- SnZn4Ge3O12 (space group #8): MACE-MPA-0 (machine-learned potential) (remark: doubtful: the cell and its end members may not have kept one structure) mixing enthalpy with respect to Ibam ZnGeO3 and Ibam ZnSnO3 3.440 meV/atom
- Zn2SnGeO6 (space group Ima2): rigid-ion Morse (force field) (remark: doubtful: the cell and its end members may not have kept one structure) mixing enthalpy with respect to Ibam ZnGeO3 and Ibam ZnSnO3 -2.260 meV/atom